First-principles data

According to PBEsol+D3, CaF2 (space group Pnma) has an energy relative to the fluorite structure of 27.99 meV/atom.
At the DFT (PBEsol) level, Ni2In-type SrF2 (space group P63/mmc) shows an energy relative to the fluorite structure of 152.1 meV/atom.